Simulation summary

[r2SCAN] amorphous form of InGaZnO4, O atom (bonded to 2 Ga and 1 Zn; 3.49 Å from the defect) at an O vacancy (charge +2; the missing O was bonded to 1 In and 2 Zn; nearest metals In at 2.2 Å, Zn at 2.4 Å, Zn at 2.5 Å, Ga at 2.7 Å and Ga at 2.8 Å) (remark: such values missed their lab check; a learned potential made the glass): ¹⁷O quadrupole coupling constant (C_Q) = 6.32 MHz, quadrupolar asymmetry parameter η_Q = 0.48